Calculated properties

Bi₃YO₄Cl₄, isolated sheet by HSE06@PBE (remark: doubtful) → electron affinity 3.7 eV
Ga₂InN₃ in Imm2, (010) slab, 10.0 Å thick film by DFT-PBE → calculated band-gap energy 0.9 eV
AuSbTe₂ in R3m, Ag_Au defect, substitution level 1/7 by PBE+D3(BJ) → density of states within about 0.4 eV of the Fermi energy 0.582 states/eV per atom
GaMg₂Be₉ in P-62m by DFT-r2SCAN (remark: doubtful: the cell and its end members may not have kept one structure) → ΔE_mix vs. P-6m2 Be₃Mg and P-6m2 Be₃Ga -68.00 meV atom⁻¹
MgGeN₂ in P3m1, neutral Mg_Ge defect, 36 atoms per supercell, pure elements as reference by MACE-MPA-0 (machine-learned potential) → formation enthalpy 0.6 eV
Si-I, (111) slab, 6.3 Å layer with hydrogen surface passivation by DFT-PBEsol → electron affinity 3.6 eV
SnGeSTe in R3m, (11-20) slab, 8.3 Å thick film by DFT (LDA) → IP 4.9 eV
Bi₂GaIn in P4₂/nmc, (001) slab, 19.7 Å thick film by PW91 (remark: doubtful: it includes the strain energy of another functional's geometry) → E_surf 0.2 J/m2
VHfN₂ in P-6m2 by DFT-PBEsol → density of states within about 0.2 eV of the Fermi energy 0.602 states/eV per atom, Fermi-surface average of vF 3.892 10⁵ m/s
Al₄P₂AsSb in R3m, neutral As_Al defect (next to 4 P), 32 atoms per supercell, pure elements as reference by PET-MAD-S 1.6 (machine-learned potential) → formation enthalpy 2.7 eV
InGaAsSb in Pmm2 by DFT-PBEsol → lattice parameter a 4.276 angstrom, length of lattice vector b 4.319 angstrom, c 6.139 angstrom
AgAlTe2 in R-3m by DFT-PBE (remark: doubtful) → density of states within about 0.4 eV of the Fermi energy 0.337 states/eV per atom
Pb₇MgS₈ in P2/m, Ga_Pb defect (site 3 of 5), 14.3% Ga doping by DFT (LDA) → calculated gap between the highest occupied and lowest unoccupied levels 0.000 eV
Sn₄Ni₃ in C2/m by DFT-PBEsol → density of states within about 0.2 eV of the Fermi energy 0.439 states/eV per atom
sinoite (Si₂N₂O), (010) slab, 8.3 Å thick film by PBE0@PBE → calculated direct band gap 5.327 eV
Zn₂Mg₃O₅ in C2/m by DFT-PBEsol → minimum optical phonon frequency ω_min at the Γ point (imaginary modes negative) 125.3 cm-1